crystal	space group	functional	remark	highest optical phonon frequency at Γ [1/cm]
IrNiGeSi	#26	PET-OMat-S (machine-learned potential)	without LO-TO splitting	368
Y2ScAlN4	R-3m	GGA-PBE	without LO-TO splitting	627
Fe3CoNi2	#47	PET-OMat-S (machine-learned potential)	without LO-TO splitting	286
NbMo2	#69	PET-MAD-S 1.6 (machine-learned potential)	without LO-TO splitting	209
GaAlNP	#156	DFT-LDA	without LO-TO splitting	712
Al2NP	#156	GGA-PBE	without LO-TO splitting	636
TaNbP2	Pc	PET-OMat-S (machine-learned potential)	without LO-TO splitting	395
VWGe2Si2	#123	GGA-PBEsol	without LO-TO splitting	411
TiVGeSi3	C2	PET-OMAD-S (machine-learned potential)	without LO-TO splitting	426
ordered W0.5Mo0.5Si2	#74	GGA-PBEsol	without LO-TO splitting	443
TaNb3N4	Imm2	GGA-PBEsol	without LO-TO splitting	664
LaLuO3 (lanthanum lutetium oxide)	#156	MACE-MPA-0 (machine-learned potential)	without LO-TO splitting	504
Fe3Ni2	#71	MEAM (force field)	doubtful: it relaxed to a cell whose proportions differ from the given one's by over 8%; without LO-TO splitting	300
Ti2W3	C2/m	PET-OMAD-S (machine-learned potential)	without LO-TO splitting	263
Li4AgCl5	#139	GGA-PBE	without LO-TO splitting	341
Pd4ZnAl	#31	PET-MAD-S 1.6 (machine-learned potential)	without LO-TO splitting	301